CaGaN (calcium gallium nitride) in P4/nmm
functional: DFT (r2SCAN)
lowest principal value of ρe-ph at 300 K from the r2SCAN functional: 9.96 μΩ cm

CsGeBr2Cl in Cmcm
functional: r2SCAN+rVV10 with independent particles and HSE06's gap, at 589 nm
Δn at 589 nm (for hν < direct Eg): 0.135
real part of the refractive index at 589 nm (provided the direct gap exceeds the photon energy): 2.23

CsCo2TaSe6 (cesium cobalt tantalum selenide) in Cm
functional: DFT (r2SCAN)
calculated bandgap: 0.50 eV

CuFeS2 (copper iron sulfide) in I-42d
functional: r2SCAN+rVV10
calculated density: 4.29 g/cm^3
cohesive energy of the solid: 4.33 eV per atom
experimental value: density 4.2 g/cm³ (tetragonal, 298 K)

NiAs-type ScTe in P63/mmc
functional: DFT (r2SCAN)
phonon-limited resistivity along the most conductive direction at 300 K: 28.03 μΩ cm

Cs2GeO3 in C2/m
functional: r2SCAN+rVV10
net magnetization: 0.00 μB per atom

intermetallic LaMgCd2 in Fm-3m
functional: DFT (r2SCAN)
calculated density: 6.30 g/cm^3
formation energy ΔEcp relative to the most competing phases: -31 meV/atom
cohesive energy of the solid: 2.32 eV per atom
density of states at the Fermi energy: 0.40 per eV per atom

La2ThO5 (lanthanum thorium oxide) in R-3m
functional: DFT (r2SCAN)
net magnetization: 0.00 μB per atom

CsAgO2 in Cmcm
functional: DFT (PBEsol)
mean atomic volume: 23.6 A^3/atom

Na2Hg2SnSb (sodium mercury tin antimonide) in P-6m2
functional: DFT (r2SCAN)
enthalpy of formation: -0.22 eV per atom

stannite ZnAg2GeS4
functional: at 0 K, r2SCAN
maximum clamped Pockels coefficient r^S: 2.95 pm/V
max. n³r^S: 50.8 pm/V
best-direction ratio of clamped n³r to the dielectric constant along the field: 5.24 pm/V

CsKAu2S2 (cesium potassium gold sulfide) in Amm2
functional: r2SCAN+rVV10
net magnetization: 0.00 μB per atom

intermetallic NbMoIrPt in Pmm2
functional: DFT-LDA
enthalpy of formation: -0.49 eV per atom

YScP (yttrium scandium phosphide) in Pnma
functional: DFT (PBEsol)
calculated bandgap: 0.00 eV

Ba2NI in P-3m1
functional: DD-r2SCANH with spin-orbit coupling
calculated bandgap: 2.67 eV

Cu2CoRhO4 (copper cobalt rhodium oxide) in P2/m
functional: DD-r2SCANH with spin-orbit coupling
minimum direct energy gap less the fundamental gap with the dielectric-dependent hybrid DD-r²SCANH: 0.12 eV